Calculated properties

Calculations on Cs2AgTaS4 (Fddd) with HSE06 yield a computed least direct gap of 3.64 eV. Calculations on Ba4Hg5O8I2 (No. 12) with HSE06 yield a computed least direct gap of 3.26 eV. Calculations on the barium palladium fluoride BaPdF4 (No. 36) with r2SCAN+rVV10 yield a computed least direct gap of 2.00 eV. With r2SCAN+rVV10, we obtain for RbTeBr5 (C2) a computed least direct gap of 0.40 eV. Calculations on Cs2CoS2 (Ibam) with r2SCAN yield a computed least direct gap of 1.53 eV. Calculations on AuTe2Cl (No. 63) with HSE06 yield a computed least direct gap of 0.84 eV. With r2SCAN+rVV10, we obtain for the sodium calcium selenide Na2CaSe2 (No. 46) a computed least direct gap of 2.63 eV. With HSE06, we obtain for delafossite AgRhO2 (R-3m) a computed least direct gap of 2.46 eV. Calculations on the cesium gold telluride CsAu3Te2 (No. 160) with HSE06 yield a computed least direct gap of 2.30 eV, a density of 6.27 g/cm³ and an energy above competing phases of 27 meV/atom. With HSE06, we obtain for Ba4S3Cl2 (C2/m) a computed least direct gap of 3.78 eV. Calculations on vanadyl phosphate (No. 129) with r2SCAN+rVV10 yield a computed least direct gap of 1.98 eV. With r2SCAN+U, we obtain for Ni2FeOF5 (No. 113) a computed least direct gap of 2.50 eV.